DFT results

Nb3S3TeSe2, two-dimensional structure
functional: PET-OMat-S (machine-learned potential)
remark: doubtful: the cell and its end members may not have kept one structure
energy of mixing from NbSSe and NbSTe as such sheets: 0.409 meV/atom